Compound  Space group  Case  Method  Remark  Result
ordered LaNi4Si0.5Ge0.5  Immm  -  DFT (PBEsol)  -  density of states within about 0.4 eV of the Fermi energy 0.628 states/eV per atom; Hill-averaged shear modulus G_H 58.41 GPa; modulus of elasticity (Hill average) 155.2 GPa; highest Γ-point phonon frequency of the simulation cell 358.1 1/cm; mixing enthalpy with respect to Cmmm LaNi4Si and Cmmm LaNi4Ge 0.081 meV/atom; Hill-averaged Poisson ratio 0.329
InAl6Sb3As4  C2/m  at 2 GPa  HSE06 hybrid DFT  -  density of states within about 0.4 eV of the Fermi energy 0.279 states/eV per atom
As5P3  P3m1  -  DFT-LDA  doubtful: it relaxed to a cell whose proportions differ from the given one's by over 8%  density of states within about 0.4 eV of the Fermi energy 0.191 states/eV per atom; highest Γ-point phonon frequency of the simulation cell 386.9 1/cm
YLuB2  P-1  -  DFT-LDA  -  density of states within about 0.4 eV of the Fermi energy 0.639 states/eV per atom
LaLuH4  P4/nmm  2 + 2 superlattice  DFT (PBEsol)  -  density of states within about 0.4 eV of the Fermi energy 0.257 states/eV per atom; Hill-averaged shear modulus G_H 45.12 GPa; modulus of elasticity (Hill average) 113.7 GPa; Hill-averaged Poisson ratio 0.260; polycrystalline longitudinal elastic wave velocity v_l 4.391 km s⁻¹; S-wave velocity of the polycrystalline material 2.502 km s⁻¹
Sc2Ru3Sn  C2/m  -  r2SCAN meta-GGA  -  density of states within about 0.4 eV of the Fermi energy 0.732 states/eV per atom
Ni2PtB3  C2/m  -  OFR2  -  density of states within about 0.4 eV of the Fermi energy 0.266 states/eV per atom
Ti5MoN6  P-62m  -  optB88-vdW  -  density of states within about 0.4 eV of the Fermi energy 0.567 states/eV per atom; spin polarization near the Fermi level 0.86 %; highest spin magnetic moment among all atomic sites 0.509 μB
MnCo2Bi  Immm  -  HSE12s  -  density of states within about 0.4 eV of the Fermi energy 0.410 states/eV per atom; spin polarization near the Fermi level -21.86 %; highest spin magnetic moment among all atomic sites 4.507 μB
SrNbO3  I4/mcm  -  HISS  -  density of states within about 0.4 eV of the Fermi energy 0.212 states/eV per atom
Mg2LaYSc2Pt4  C222  -  vdW-DF-C09  -  density of states within about 0.4 eV of the Fermi energy 0.721 states/eV per atom
Nb2VBi  P4/mmm  -  DFT (PBEsol)  -  density of states within about 0.4 eV of the Fermi energy 0.760 states/eV per atom; highest Γ-point phonon frequency of the simulation cell 256.6 1/cm
RuRhPt4Al6  I4/mmm  -  r2SCAN meta-GGA  -  density of states within about 0.4 eV of the Fermi energy 0.261 states/eV per atom; highest Γ-point phonon frequency of the simulation cell 374.2 1/cm
Ba2In6BiSb  Amm2  -  MS-B86bl  -  density of states within about 0.4 eV of the Fermi energy 0.435 states/eV per atom
ReWCr10  C2/m  -  optB88-vdW  doubtful: the run may have ended in a false, metastable or unconverged electronic or spin state  density of states within about 0.4 eV of the Fermi energy 1.041 states/eV per atom; highest spin magnetic moment among all atomic sites 0.000 μB
La5YAu4Zn2  I4mm  -  DFT (PBEsol)  -  density of states within about 0.4 eV of the Fermi energy 0.886 states/eV per atom
In5AlP4Bi2  P3m1  -  r²SCAN+D4  -  density of states within about 0.4 eV of the Fermi energy 0.142 states/eV per atom
ordered LaSc2In1.5Ga1.5  I4/mmm  -  WC  -  density of states within about 0.4 eV of the Fermi energy 0.720 states/eV per atom
ordered Cu5Sn0.5Ge0.5  C2/m  -  LDA (VWN)  -  density of states within about 0.4 eV of the Fermi energy 0.289 states/eV per atom
TaNb3Pt  Cm  -  r²SCAN+SOC  -  density of states within about 0.4 eV of the Fermi energy 0.824 states/eV per atom
CoGe2 (cobalt digermanide)  I4/mcm  -  HSE06 hybrid DFT  -  density of states within about 0.4 eV of the Fermi energy 0.278 states/eV per atom
ordered Hf0.25Zr0.75C  Pm-3m  -  DFT (PBEsol)  -  density of states within about 0.4 eV of the Fermi energy 0.155 states/eV per atom; Hill-averaged shear modulus G_H 175.9 GPa; modulus of elasticity (Hill average) 424.6 GPa; highest Γ-point phonon frequency of the simulation cell 554.2 1/cm; mixing enthalpy with respect to Fm-3m ZrC and Fm-3m HfC 3.411 meV/atom; Hill-averaged Poisson ratio 0.207
Ti4Nb7Mo  I4/mmm  -  HSE06 hybrid DFT  -  density of states within about 0.4 eV of the Fermi energy 1.266 states/eV per atom
CrTiHfN3  Imm2  -  r2SCAN meta-GGA  -  density of states within about 0.4 eV of the Fermi energy 0.329 states/eV per atom; spin polarization near the Fermi level -16.68 %; highest spin magnetic moment among all atomic sites 2.552 μB